compound & space group & system & theory & remark & change in the work of rigid separation from the pure host value, per tin atom [eV] & rigid-block cohesive strength estimated at the separation of maximum traction in r2SCAN [GPa] & relative shift of the maximum traction from the pure-crystal value, estimated at the opening of maximum traction in r2SCAN [%] \\
\hline
Cu & Fm-3m & brittle cleavage along a (110) sheet of Sn solutes occupying Cu lattice sites, 2.77 Sn per nm² or 1 per 4 primitive cells of the plane, neutral cell, cut between atomic planes 1.26 Å apart & PBEsol on rescaled r2SCAN geometries & not checked against measurements & -1.30 & 20.2 & -16.1 \\
Si & Fd-3m & brittle cleavage along a (111) sheet of Sn solutes occupying Si lattice sites, 1.95 Sn per nm² or 1 per 4 primitive cells of the plane, neutral cell, cut between atomic planes 2.36 Å apart & PBEsol on rescaled r2SCAN geometries & not checked against measurements & -0.41 & 20.4 & -4.4 \\